Formula  Space group  Method  Remark  Result
KEuTi2O6  P4/mmm  r2SCAN meta-GGA  -  largest atomic moment 6.16 μB; magnetisation 0.60 T; size of the spin polarisation at Fermi level 100 %; lead of parallel spins over the best other order 5 meV per magnetic atom
NiO₂H  P2₁/c  r2SCAN+U  -  largest atomic moment 1.12 μB; magnetisation 0.39 T; size of the spin polarisation at Fermi level 100 %; lead of parallel spins over the best other order 43 meV per magnetic atom
TiVB₂O₆  R3̄  r2SCAN+U  -  largest atomic moment 1.62 μB; magnetisation 0.38 T; lead of parallel spins over the best other order 3.4 meV per magnetic atom
CuCo3O6  R3  DFT (PBE)  -  largest atomic moment 0.63 μB; magnetisation 0.26 T; size of the spin polarisation at Fermi level 86 %; lead of parallel spins over the best other order 18 meV per magnetic atom
InLu₂H  I4̄m2  r2SCAN meta-GGA  -  largest atomic moment 0.01 μB; magnetisation 0.03 T; size of the spin polarisation at Fermi level 18 %
K3NiO2(SeO3)  P-1  r2SCAN+U  -  largest atomic moment 0.77 μB; magnetisation 0.00 T; lead of parallel spins over the best other order -5 meV per magnetic atom
EuSeO₃  P2₁/m  r2SCAN meta-GGA  the magnetic order is undecided  largest atomic moment 6.75 μB; magnetisation 1.10 T; size of the spin polarisation at Fermi level 91 %; lead of parallel spins over the best other order 1 meV per magnetic atom
Gd₃SiSe₂  Immm  r2SCAN+rVV10  -  largest atomic moment 7.05 μB; magnetisation 0.00 T; size of the spin polarisation at Fermi level 0.0 %; lead of parallel spins over the best other order -16 meV per magnetic atom